Calculated properties

formula; system; method; remark; core-level Ru 3d5/2 binding energy (from the Fermi level, calibrated to one measured line) [eV]; core-level Ru 3d5/2 binding-energy shift (relative to the substrate's own line) [eV]
adsorbate-free Ru(0001); "surface Ru atom (bonded to 9 Ru, and to C and Si of the adsorbate; 0.1 Å above the adsorbate-free surface's top heavy atom) beside the adsorbed product of the step SiMe3* → SiMe2* + Me* (earlier: SiMe3(NMe2) dissociates at its bond to NMe2), 0.99 nm⁻² coverage"; RPBE ΔSCF on r2SCAN+rVV10 geometries; "its lab check passed, but had no case like this; the product may have lower forms"; 279.75; -0.25